r2SCAN on HSE06 geometries run on low quartz (silicon(IV) oxide), complex formed by substitutional As on the Si site and a Si-site vacancy (As_Si–V_Si), charge 0, spin 1/2, about C1 symmetry, nucleus: O with 2 Si at 1.67 Å, part of the defect, 2.88 Å from the atom with the most spin (remark: in a test radical the isotropic part was over 25% off the all-electron value) finished: ¹⁷O isotropic hyperfine coupling constant = 0.88 MHz, anisotropic ¹⁷O hyperfine coupling constant b (A∥ = a + 2b) = -0.31 MHz
r2SCAN on HSE06 geometries run on monoclinic hafnium(IV) oxide in P21/c, substitutional Ta on the Hf site (Ta_Hf), charge 0, spin 1/2, about C1 symmetry, nucleus: O with 2 Hf at 2.04 to 2.14 Å and 1 Ta at 2.05 Å, 2.05 Å from the atom with the most spin (remark: in a test radical the isotropic part was over 25% off the all-electron value) finished: ¹⁷O isotropic hyperfine coupling constant = 0.33 MHz, anisotropic ¹⁷O hyperfine coupling constant b (A∥ = a + 2b) = -2.91 MHz